At the PET-OMat-S (machine-learned potential) level, Zn$_5$AgSi (P4/mmm, #123) shows a shear modulus (Hill average) of 21.03 GPa, a Young's modulus (Hill average) of 57.56 GPa, an elastic constant C11 of 116.9 GPa, an elastic constant C12 of 41.53 GPa, an elastic constant C13 of 62.42 GPa and an elastic constant C33 of 92.00 GPa.

According to SevenNet-0 (machine-learned potential), CoRh$_2$Pt (I-4m2, #119) has a shear modulus (Hill average) of 70.37 GPa, a Young's modulus (Hill average) of 192.9 GPa, an elastic constant C11 of 294.2 GPa, an elastic constant C12 of 230.3 GPa, an elastic constant C13 of 221.3 GPa and an elastic constant C33 of 305.2 GPa.

According to PET-OMAD-S (machine-learned potential), LiBiTe$_2$ (R-3m, #166) has a shear modulus (Hill average) of 17.27 GPa, a Young's modulus (Hill average) of 43.65 GPa, an elastic constant C11 of 59.90 GPa, an elastic constant C12 of 19.85 GPa, an elastic constant C13 of 20.72 GPa and an elastic constant C33 of 39.36 GPa.

According to PET-OMat-S (machine-learned potential), Sc$_2$ZrAgCu$_2$Al$_3$ (Amm2, #38) has a shear modulus (Hill average) of 48.25 GPa, a Young's modulus (Hill average) of 124.2 GPa, a Poisson's ratio (Hill average) of 0.287, a longitudinal speed of sound in a polycrystal of 5.561 km/s, a transverse speed of sound in a polycrystal of 3.039 km/s and an elastic Debye temperature of 388.2 K.

At the SevenNet-l3i5 (machine-learned potential) level, Ag$_2$CdSiTe$_4$ (I-42m, #121) shows a shear modulus (Hill average) of 11.43 GPa, a Young's modulus (Hill average) of 30.95 GPa, an elastic constant C11 of 46.63 GPa, an elastic constant C12 of 30.62 GPa, an elastic constant C13 of 29.89 GPa and an elastic constant C33 of 43.51 GPa.

According to HISS, YInGaAlN4 (Pm) has a shear modulus (Hill average) of 64.97 GPa, a Young's modulus (Hill average) of 171.8 GPa, a highest zone-centre vibration of the computed cell of 753.4 cm⁻¹, an energy of mixing from YGa2AlN4 and YIn2AlN4 in the Pmm2 structure of 2.014 meV/atom, a Poisson's ratio (Hill average) of 0.322 and a longitudinal speed of sound in a polycrystal of 6.653 km/s.

At the MACE-MPA-0 (machine-learned potential) level, Al$_5$As$_3$Bi$_2$ (R3m, #160) shows a shear modulus (Hill average) of 22.30 GPa, a Young's modulus (Hill average) of 59.10 GPa, an elastic constant C11 of 87.24 GPa, an elastic constant C12 of 39.10 GPa, an elastic constant C13 of 37.90 GPa and an elastic constant C33 of 103.2 GPa.

At the MACE-MPA-0 (machine-learned potential) level, Hf$_4$CoPd (P4/mmm, #123) shows a shear modulus (Hill average) of 53.32 GPa, a Young's modulus (Hill average) of 140.6 GPa, an elastic constant C11 of 204.5 GPa, an elastic constant C12 of 70.05 GPa, an elastic constant C13 of 106.9 GPa and an elastic constant C33 of 187.8 GPa.

According to r²SCAN, RbSrMg$_4$ (F-43m, #216) has a shear modulus (Hill average) of 12.37 GPa, a Young's modulus (Hill average) of 31.06 GPa, an elastic constant C11 of 35.63 GPa, an elastic constant C12 of 14.01 GPa, an elastic constant C44 of 13.52 GPa and a Poisson's ratio (Hill average) of 0.256.

At the PET-OMAD-S (machine-learned potential) level, Pt3Ru3GeSi2 (P-62m) shows a shear modulus (Hill average) of 33.82 GPa, a Young's modulus (Hill average) of 96.92 GPa, an elastic constant C11 of 294.6 GPa, an elastic constant C12 of 274.4 GPa, an elastic constant C13 of 179.1 GPa and an elastic constant C33 of 322.1 GPa.

At the rVV10 level, Bi$_4$As$_2$Se$_3$ (P-3m1, #164) shows a shear modulus (Hill average) of 27.52 GPa, a Young's modulus (Hill average) of 68.43 GPa, an elastic constant C11 of 93.71 GPa, an elastic constant C12 of 25.10 GPa, an elastic constant C13 of 28.74 GPa and an elastic constant C33 of 56.55 GPa.

According to PET-OMAD-S (machine-learned potential), Cs$_2$PdTe$_2$ (Immm, #71) has a shear modulus (Hill average) of 7.41 GPa, a Young's modulus (Hill average) of 19.92 GPa, a Poisson's ratio (Hill average) of 0.343, a longitudinal speed of sound in a polycrystal of 2.353 km/s, a transverse speed of sound in a polycrystal of 1.149 km/s and an elastic Debye temperature of 115.2 K.